Within r2SCAN+rVV10, the reaction N-Zr(C5H5)(NH2)(NMe2)* + NH3 → N-Zr(C5H5)(NH2)2* + HNMe2 (co-reactant's ligand exchange; following N-H* + ZrCp(NMe2)3 → N-Zr(C5H5)(NMe2)2* + HNMe2 and then N-Zr(C5H5)(NMe2)2* + NH3 → N-Zr(C5H5)(NH2)(NMe2)* + HNMe2; the grafted Zr is bonded to one NH of the surface) on β-Si3N4(0001) terminated with 6.0 NH2 and 6.0 NH groups per nm² (cell area 1.50 nm²) (remark: this method missed its lab check on barriers) is found to have a ΔE‡ relative to the adsorbed reactants of 0.91 eV, a transition-state energy relative to the separated reactants of 0.50 eV and a reverse energy barrier from the product state before desorption of 0.43 eV.

The Li_Ga-N_O complex in beta-Ga2O3 (space group C2/m, monoclinic) (charge +3, at a 4-fold site of Ga and a 3-fold site of O, C1 symmetry, atom: the defect's N, with 2 O, 1 Ga and 1 Li as neighbours) was studied in r²SCAN, where its on-site force constant along the stiffest axis (all other atoms fixed) equals 64.0 eV/Å², its on-site force constant along the intermediate principal axis (all other atoms fixed) equals 53.0 eV/Å² and its on-site IFC (softest axis, other atoms fixed) equals 6.01 eV/Å².

Within PBEsol on r2SCAN geometries, substitutional Ag on the W site in amorphous Ni55W45 (avg. over sites) (remark: not checked against measurements; a learned potential made the glass; only 1 site gave a value; sites were chosen for an easy hop of the host's atom) is found to have an impurity–vacancy binding energy with a neighboring V_W (positive values mean attraction) of 0.26 eV and an Em into a neighbouring V_W of 0.31 eV.

Within rev-vdW-DF2//r2SCAN+rVV10, the etch step (*Ge)2(*GeH)Ge(NH2) + HCl(g) → (*Ge)2GeCl(NH2) + *GeH2 (HCl breaking the Ge-Ge dimer bond) on Ge(100)-2×1 with the dangling bond of every dimer atom saturated by one H (cell area 1.28 nm²) (remark: not checked against measurements; a proton is already shared or passed in the adsorbed state) is found to have a reactant adsorption energy (negative if bound) of -1.00 eV.

The reaction N(surface) + H2O(g) + 1/2 H2(g) → O(surface) + NH3(g) on initially bare ZrN(100), after replacing 7.2 N per nm² by O (0.84 nm² cell) was studied in RPBE//r2SCAN+rVV10 (remark: not checked against measurements), where its average reaction energy from zero to this coverage equals -0.10 eV and its coverage-averaged reaction energy, 4.8 nm⁻² → this coverage equals 0.11 eV.

The La_Zr-Ta_Hf complex in HfZrO4 (space group Pc, monoclinic) (polar orthorhombic phase, Hf and Zr in alternate (001) planes, charge 0, atom: O with 1 Ta at 1.93 Å, 1 Zr at 2.13 Å and 1 La at 2.25 Å, 1.9 Å from the defect) was studied in r2SCAN ΔSCF (remark: such values missed their lab check), where its O 1s core-level shift relative to the same site in the perfect crystal equals 0.10 eV, its O 1s binding energy minus its site-averaged value in the defect-free lattice equals -0.12 eV, its initial-state O 1s binding-energy shift with respect to the corresponding site in the pristine crystal equals 0.10 eV and its final-state term of the O 1s CLS (referenced to the equivalent site in the defect-free bulk) equals 0.00 eV.

The reaction W-O + H2S → W-SH + H-O of one molecule with one W-O bond in WO3 with an amorphous structure (site selected as typical, W–O distance 1.93 Å, first shell of 6 O for the attacked W and 2 W for the leaving O, W–O–W = 109°) was studied in r2SCAN+rVV10 (remark: a learned potential made the glass; its cells are open ones, with large voids), where its ZPE correction to the energy of the unreacted molecule next to the bond (relative to the free gas and bare glass) equals 0.04 eV.

Within RPBE on r2SCAN geometries, a Rh_Ti center in TiSi2 (space group Cmcm, orthorhombic) (Δμi ≤ 0 and vacancy E_f ≥ 0 as the only bounds on the rich limits, no limits from other compounds) (remark: not checked against measurements) is found to have a heat of solution of bulk rhodium at the Ti-rich limit of 1.47 eV and a heat of solution of bulk rhodium at the Si-rich limit of 0.09 eV.

Within ωB97M-V/C-PCM//B3LYP-D4, the formation of Al(OH)2(NH2)(H2O) and AlCl3(H2O) from HCl and Al(OH)2(NHAlCl2(H2O))(H2O) in aqueous solution (in pure water, 1 M undissociated molecules, continuum solvation only) (remark: checked against only a few measurements) is found to have a ΔG of reaction (25 °C) of -42.0 kJ/mol.

Within HSE06 on r2SCAN geometries, a Zn atom (bonded to 4 O; 3.17 Å from the defect) at an O vacancy with one H 2.6 Å away (charge -1; as H on metal; the missing O was bonded to 3 In; the metals nearest to the vacant site are In at 1.9 Å, In at 2.2 Å, In at 2.3 Å, In at 2.9 Å and Zn at 3.2 Å) in a-In–Ga–Zn–O with cation ratio In:Ga:Zn = 10:1:1 (remark: such values missed their lab check; a learned potential made the glass; it may ionize in a larger cell; metals trap two of the electrons, and in HSE06 such forms are almost never as stable as charge +1) is found to have a ⁶⁷Zn NMR quadrupolar coupling parameter C_Q of -19.0 MHz.

Within r2SCAN+rVV10, rock salt AlN with Be on 12.5% of the cation sites and Sn on 12.5% of the cation sites (stress-free, one quasi-random Al36Be6Sn6N48 cell) is found to have an average AIM (Bader) charge of Al of 2.54 e, an average AIM (Bader) charge of Sn of 2.29 e, an average AIM (Bader) charge of Be of 1.74 e and an average AIM (Bader) charge of N of -2.41 e.

Within rev-vdW-DF2, the band of the O-H stretch of hydrogen-bonded OH bonded to Si (the lower in wavenumber of 2 such; one mode per cell) at the reacting site before the step O-H* + Si(nPr)(OMe)3 → O-Si(OMe)3* + C3H8 on amorphous SiO2 with 4.1 OH per nm² (1.5 nm² cell) (remark: one small patch, and a learned potential made the glass) is found to have an avg. bond length (stretching bonds) of 0.992 angstrom.

An In atom (bonded to 6 O; 3.99 Å from the defect) at an O vacancy (charge 0; the missing O was bonded to 1 In, 2 Ga and 1 Zn; nearest metals In at 1.6 Å, Ga at 1.7 Å, Ga at 2.3 Å, Zn at 2.8 Å and Ga at 3.4 Å) in a-In–Ga–Zn–O with cation ratio In:Ga:Zn = 2:3:1 was studied in LAK on r2SCAN geometries (remark: such values missed their lab check, which had only other elements; a learned potential made the glass; the sign means little, as η is near 1), where its ¹¹⁵In quadrupolar coupling constant C_Q equals 244 MHz.

The band of the Al-N stretch of N bonded to Al and two C (mixed with the symmetric N-C stretch of CH3 bonded to N; one mode per cell) at the reacting site after the step SiMe3(NMe2) → SiMe3* + NMe2* on bare AlN(10-10) (0.9 nm² surface cell) was studied in GGA-PBEsol (remark: not checked against measurements; the product may have lower forms; rough, from few k-points), where its per-cell infrared absorption intensity summed over x and y in the surface plane equals 57 km/mol.

Within r2SCAN ΔSCF on r2SCAN+rVV10 geometries, an O atom (bonded to C; one of 3 alike) of intact adsorbed dicobalt hexacarbonyl tert-butylacetylene on clean monoclinic HfO2(-111) slab (surface concentration Γ = 0.76 nm⁻²) (remark: its lab check passed, but had no case like this; at best metastable, as a reacted form is lower) is found to have an initial-state component of the O 1s binding energy shift with respect to the substrate line of 2.19 eV.

The Fe_Ga-Mg_Ga complex in wurtzite GaN (space group P63mc, hexagonal) (charge 0, spin 2, about Cs symmetry, nucleus: Ga with 4 N at 1.94 to 1.99 Å, 3.18 Å from the atom with the most spin, mean of 2 alike) was studied in r2SCAN on HSE06 geometries (remark: the isotropic part lacks core polarization; in a test radical the isotropic part was over 25% off the all-electron value), where its A_iso(⁶⁹Ga) equals 12.0 MHz and its ⁶⁹Ga anisotropic hyperfine parameter b (A∥ = a + 2b) equals 0.85 MHz.

Within r2SCAN on HSE06 geometries, a pair made of a substitutional vanadium impurity at the Si site and an interstitial H atom in 4H-SiC (4H polytype, charge -1, spin 1/2, on the hexagonal site of Si, about Cs symmetry, nucleus: Si with 4 C at 1.85 to 1.89 Å, 3.09 Å from the atom with the most spin, mean of 2 alike) is found to have a Voronoi spin population of the atom of 0.005 electrons.

the transition state of the gas-phase protolysis SiH2I2 + CH3CH(CH3)OH → SiHI2OCH(CH3)2 + H2 (singlet path) was studied in ωB97X-D3(BJ), where its forming H–H bond length equals 1.13 angstrom and its Mayer bond order of the forming H-H bond equals 0.36.

Within optB88-vdW//rev-vdW-DF2, the reaction H2* → 2 H* on Al-terminated RuAl(100) precovered with 3.7 N(CH3)2 per nm² (1.07 nm² cell) (remark: the same calculation in rev-vdW-DF2 missed its lab check on clean surfaces' barriers; the layer rearranges into a lower form than its reference; the layer has a lower arrangement that the search missed; counts from the reactant's rearranged layer) is found to have an Ea from the adsorbed reactant of 0.98 eV.

Within r²SCAN, Ag in fcc Rh (at the Σ3 (112)[1-10] STGB) (substituted for Rh, areal solute concentration 2.83 atoms/nm²) is found to have a minimum Ag-Rh distance of 2.68 angstrom, a Bader charge qB of the Ag impurity of 0.10 e and a dilation normal to the GB plane relative to the clean GB of 0.06 angstrom.

Within optB86b-vdW on r2SCAN geometries, Rh migration by the vacancy mechanism in Au (space group Fm-3m) (on Au's site, paired with a vacancy of Au) (remark: not checked against measurements) is found to have a migration barrier in all three dimensions of 1.40 eV, an E_saddle,max (solute hops) − E_min (solute–vacancy pair) of 1.40 eV and a solute–vacancy binding enthalpy at 0 K (positive when the pair is bound) of 0.00 eV.

V_N near the Al2O3/Al0.25Ga0.75N(0001) interface (6.1 Å into Al0.25Ga0.75N from interface 2, N-polarity (000-1) face of Al0.25Ga0.75N touching Al2O3, 1 bonds to Al and 3 to Ga) was studied in TASK (remark: one site in one model; the same calculation in HSE06 missed its lab check), where its ε(+3/+1) − E_VBM, Al0.25Ga0.75N equals 0.13 eV, its ε(+1/0) − E_VBM, Al0.25Ga0.75N equals 2.85 eV and its ε(0/-1) − E_VBM, Al0.25Ga0.75N equals 3.08 eV.

An In atom (bonded to 5 O; to 6 O without the defect; 2.71 Å from the defect) at interstitial H (charge -1; as H on metal; nearest metals In at 1.7 Å, In at 1.8 Å, In at 2.7 Å, Zn at 3.4 Å and Zn at 3.6 Å) in non-crystalline In-Zn oxide of metal composition In:Zn = 5:1 was studied in HSE06 on r2SCAN geometries (remark: such values missed their lab check, which had only other elements; a learned potential made the glass; usually not the lowest form at this charge), where its ¹¹⁵In quadrupolar coupling constant C_Q equals 141 MHz.

Within HSE06 on r2SCAN geometries, a Zn atom (bonded to 4 O; to 5 O without the defect; 2.56 Å from the defect) at an O vacancy (charge 0; the missing O was bonded to 1 In, 1 Ga and 2 Zn; nearest metals Ga at 1.6 Å, Zn at 1.7 Å, In at 2.1 Å, Zn at 2.6 Å and Ga at 3.3 Å) in a-In–Ga–Zn–O with cation ratio In:Ga:Zn = 1:1:4 (remark: such values missed their lab check; a learned potential made the glass) is found to have a ⁶⁷Zn NMR quadrupolar coupling parameter C_Q of 27.6 MHz.